Calculated properties

r2SCAN+rVV10 run on clean (-111) face of ZrO2 in the monoclinic phase, C atom (bonded to 3 H and Ga; one of 2 alike) of intact adsorbed GaMe3, surface coverage 0.75 nm⁻² finished: shortest bond length C-H = 1.09 Å, longest bond length C-H = 1.10 Å, bond length C-Ga = 2.00 Å, height above the adsorbate-free surface's top heavy atom = 2.0 Å
r2SCAN+rVV10 run on bare RuAl(110), C atom (bonded to 2 H, C and Ru, and to Ru of the surface) of intact adsorbed (2,4-dimethylpentadienyl)(ethylcyclopentadienyl)ruthenium, coverage 1.00 per nm² (remark: partly dissociated, with a bond stretched by over 18%) finished: shortest bond length C-H = 1.09 Å, longest bond length C-H = 1.20 Å, bond length C-C = 1.43 Å, bond length C-Ru = 2.11 Å, bond length C-Ru (to the surface) = 2.22 Å, height above the adsorbate-free surface's top heavy atom = 2.4 Å
r2SCAN+rVV10 run on hydroxylated (-111) face of monoclinic-phase HfO2 bearing 2.3 terminal and 2.3 bridging OH groups per square nanometer, C atom (bonded to 2 H, C and Ru) of intact adsorbed RuCpEt(CO)2, surface coverage 0.76 nm⁻² finished: shortest bond length C-H = 1.09 Å, longest bond length C-H = 1.10 Å, bond length C-C = 1.52 Å, bond length C-Ru = 2.16 Å, height above the adsorbate-free surface's top heavy atom = 1.2 Å
r2SCAN+rVV10 run on clean C54 TiSi2(001) surface, C atom (in C2H6N; bonded to 3 H and N; one of 2 alike) of reacted ZrCp(NMe2)3 (split into C9H17N2Zr (on Si and Ti) and C2H6N (on Ti)), surface coverage 0.64 nm⁻² (remark: the thin slab distorts; the surface is metastable, as it has a lower form; other products may be lower) finished: shortest bond length C-H = 1.09 Å, longest bond length C-H = 1.10 Å, bond length C-N = 1.46 Å, height above the adsorbate-free surface's top heavy atom = 2.9 Å
r2SCAN+rVV10 run on hydroxylated w-ZnO(0001) with a bridging OH coverage of 5.6 nm⁻², C atom (in C2H5OZn; bonded to 3 H and C) of the adsorbed product of the step O-ZnEt* + N2O → O-Zn(OEt)* + N2 (earlier: ZnEt2 binds at O-H and loses Et as C2H6), surface coverage 0.92 nm⁻² (remark: the slab has an unscreened polarization field; the product may have lower forms) finished: shortest bond length C-H = 1.09 Å, longest bond length C-H = 1.10 Å, bond length C-C = 1.53 Å, height above the adsorbate-free surface's top heavy atom = 1.8 Å
r2SCAN+rVV10 run on hydroxylated (001) face of anatase-phase TiO2 bearing 4.7 terminal OH groups per square nanometer, C atom (in C8H20N2Ti; bonded to 2 H, N and C; one of 4 alike) of the adsorbed product of the step O-H* + O-Ti(NEt2)3* → (O)2Ti(NEt2)2* + HNEt2 (earlier: Ti(NEt2)4 binds at O-H and loses NEt2 as HNEt2), surface coverage 0.78 nm⁻² (remark: the real surface's full reconstruction is left out; the product may have lower forms) finished: shortest bond length C-H = 1.09 Å, longest bond length C-H = 1.10 Å, bond length C-N = 1.46 Å, bond length C-C = 1.53 Å, height above the adsorbate-free surface's top heavy atom = 3.3 Å
r2SCAN+rVV10 run on α-cristobalite SiO2(101) with 2.4 OSiMe3 and 2.4 OH per nm², C atom (in a molecule with no bond to the surface; bonded to 2 H and 2 C) of intact adsorbed (3-aminopropyl)triethoxysilane, coverage 0.61 per nm² (remark: one of several forms of this termination) finished: shortest bond length C-H = 1.09 Å, longest bond length C-H = 1.10 Å, shortest bond length C-C = 1.52 Å, longest bond length C-C = 1.53 Å, height above the adsorbate-free surface's top heavy atom = 0.3 Å
r2SCAN+rVV10 run on bare (010) β-Ga2O3, C atom (in C2H6Al; bonded to 3 H and Al) of reacted AlMe3 (split into C2H6Al (on Ga and O) and CH3 (on Ga)), surface coverage 0.73 nm⁻² (remark: the surface is metastable, as it has a lower form; other products may be lower) finished: shortest bond length C-H = 1.09 Å, longest bond length C-H = 1.10 Å, bond length C-Al = 1.93 Å, height above the adsorbate-free surface's top heavy atom = 2.8 Å
r2SCAN+rVV10 run on clean Pd(111), C atom (in C2H5; bonded to 2 H and C, and to Pd of the surface; one of 2 alike) of reacted AlEt3 (split into C2H5Al (on Pd) and 2 × C2H5 (on Pd)), surface coverage 0.95 nm⁻² (remark: other products may be lower) finished: shortest bond length C-H = 1.09 Å, longest bond length C-H = 1.10 Å, bond length C-C = 1.51 Å, bond length C-Pd (to the surface) = 2.05 Å, height above the adsorbate-free surface's top heavy atom = 2.2 Å
r2SCAN+rVV10 run on AlN(10-10) (clean surface), C atom (in C2H5; bonded to 3 H and C) of reacted AlEt3 (split into C4H10Al (on Al and N) and C2H5 (on Al)), surface coverage 1.08 nm⁻² (remark: other products may be lower) finished: shortest bond length C-H = 1.10 Å, longest bond length C-H = 1.11 Å, bond length C-C = 1.54 Å, height above the adsorbate-free surface's top heavy atom = 2.2 Å
r2SCAN+rVV10 run on β-Si3N4 (0001) surface holding 6.0 F atoms and 6.0 NH species per nm², C atom (in C4H10Al; bonded to 2 H, C and Al; one of 2 alike) of reacted AlEt3 (split into C4H10AlF (with F from the slab, on F) and C2H5 (on Si)), surface coverage 0.67 nm⁻² (remark: other products may be lower) finished: shortest bond length C-H = 1.09 Å, longest bond length C-H = 1.10 Å, bond length C-C = 1.54 Å, bond length C-Al = 1.95 Å, height above the adsorbate-free surface's top heavy atom = 2.5 Å
r2SCAN+rVV10 run on clean Co(0001), C atom (bonded to 3 H and C; one of 2 alike) of intact adsorbed acetone, surface coverage 1.19 nm⁻² finished: shortest bond length C-H = 1.09 Å, longest bond length C-H = 1.10 Å, bond length C-C = 1.50 Å, height above the adsorbate-free surface's top heavy atom = 2.9 Å
r2SCAN+rVV10 run on clean Al(111), C atom (bonded to 3 H and N; C-N 1.45 Å; one of 4 alike) of intact adsorbed Sn(NMe2)4, surface coverage 0.91 nm⁻² (remark: partly dissociated, with a bond stretched by over 18%; at best metastable, as a reacted form is lower) finished: shortest bond length C-H = 1.09 Å, longest bond length C-H = 1.10 Å, height above the adsorbate-free surface's top heavy atom = 5.4 Å
r2SCAN+rVV10 run on clean Ni(111), C atom (in C2H6N; bonded to 3 H and N; one of 2 alike) of the adsorbed product of the step Ti(NMe2)4 → Ti(NMe2)3* + NMe2*, surface coverage 1.20 nm⁻² (remark: the product may have lower forms) finished: shortest bond length C-H = 1.09 Å, longest bond length C-H = 1.10 Å, bond length C-N = 1.46 Å, height above the adsorbate-free surface's top heavy atom = 2.6 Å
r2SCAN+rVV10 run on a-Al2O3 with F coverage of 7.2 nm⁻², C atom (bonded to 2 H, C and Ga, and to Al of the surface) of intact adsorbed GaEt3, surface coverage 0.90 nm⁻² (remark: one small patch, and a learned potential made the glass; the surface is metastable, as it has a lower form; a bond of the surface opens) finished: shortest bond length C-H = 1.10 Å, longest bond length C-H = 1.11 Å, bond length C-C = 1.54 Å, bond length C-Ga = 2.27 Å, bond length C-Al (to the surface) = 2.07 Å, height above the adsorbate-free surface's top heavy atom = 0.6 Å
r2SCAN+rVV10 run on am-Ta2O5 with a surface OH concentration of 4.7 per nm², C atom (bonded to 3 H and N; one of 2 alike) of intact adsorbed SiMe3(NMe2), surface coverage 0.79 nm⁻² (remark: one small patch, and a learned potential made the glass; the surface is metastable, as it has a lower form; at best metastable, as a reacted form is lower) finished: shortest bond length C-H = 1.09 Å, longest bond length C-H = 1.10 Å, bond length C-N = 1.49 Å, height above the adsorbate-free surface's top heavy atom = -1.8 Å
r2SCAN+rVV10 run on bare θ-TaN(0001), ending in Ta, C atom (in C2H6N; bonded to 3 H and N, and to Ta of the surface; one of 2 alike) of reacted SiMe2(NMe2)2 (split into C4H12NSi (on Ta) and C2H6N (on Ta)), surface coverage 1.12 nm⁻² (remark: the surface is metastable, as it has a lower form; other products may be lower) finished: shortest bond length C-H = 1.09 Å, longest bond length C-H = 1.14 Å, bond length C-N = 1.48 Å, bond length C-Ta (to the surface) = 2.51 Å, height above the adsorbate-free surface's top heavy atom = 2.5 Å
r2SCAN+rVV10 run on Si(111) with a full monolayer of CH3 in on-top sites, surface C atom (bonded to 2 H and Si, and to Ru of the adsorbate; 0.1 Å above the adsorbate-free surface's top heavy atom) beside reacted RuO4 (split into HORu (with H from the slab, on C) and 3 × O (on Si)), surface coverage 0.87 nm⁻² (remark: other products may be lower) finished: shortest bond length C-H = 1.09 Å, longest bond length C-H = 1.10 Å, bond length C-Si = 1.86 Å, bond length C-Ru (to the adsorbate) = 2.03 Å